Calculated properties

Bi$_4$O$_7$ (space group #2), temperature: 300; Boltzmann equation in PET-MAD, on a structure that the potential relaxed and DFT didn't; mean lattice thermal conductivity at 300 K by the Boltzmann equation in a learned potential 1.05 W/(m K); lattice thermal conductivity in its best direction at 300 K by the Boltzmann equation in a learned potential 1.35 W/(m K); lattice thermal conductivity in its worst direction at 300 K by the Boltzmann equation in a learned potential 0.79 W/(m K); ratio of the best direction's lattice thermal conductivity to the worst's at 300 K by the Boltzmann equation in a learned potential 1.71; mean lattice thermal conductivity with one isotope of each element at 300 K by the Boltzmann equation in a learned potential 1.05 W/(m K); mean width of the phonons, as a share of their frequency, at 300 K by the Boltzmann equation in a learned potential 6.73 %
In$_3$CrO$_6$ (space group #206), temperature: 300; Boltzmann equation in PET-OMat, on a structure that the potential relaxed and DFT didn't (remark: without scattering by spins); mean lattice thermal conductivity at 300 K by the Boltzmann equation in a learned potential 12.00 W/(m K); lattice thermal conductivity in its best direction at 300 K by the Boltzmann equation in a learned potential 12.00 W/(m K); lattice thermal conductivity in its worst direction at 300 K by the Boltzmann equation in a learned potential 12.00 W/(m K); ratio of the best direction's lattice thermal conductivity to the worst's at 300 K by the Boltzmann equation in a learned potential 1.00; mean lattice thermal conductivity with one isotope of each element at 300 K by the Boltzmann equation in a learned potential 12.01 W/(m K); lattice thermal conductivity along a at 300 K by the Boltzmann equation in a learned potential 12.00 W/(m K)